DFT results

B6PBi3Sb2 in P3m1, +0.8% uniaxial strain along [1-100] by r²SCAN -> length of lattice vector a 3.745 Å, unit-cell edge length c 18.23 Å, D_calc 7.281 g/cm^3, mean nearest-neighbour distance 2.231 Å, minimum first-shell distance around Sb 2.278 Å, maximum first-shell bond length around antimony 2.289 Å
palladium chromium selenide PdCrSe4 in P2/m, spins ferromagnetic by rev-vdW-DF2 -> length of lattice vector a 5.242 Å, b lattice parameter 3.669 Å, unit-cell edge length c 6.274 Å, D_calc 6.527 g/cm^3, mean nearest-neighbour distance 2.493 Å, conventional unit-cell parameter β 90.18 degrees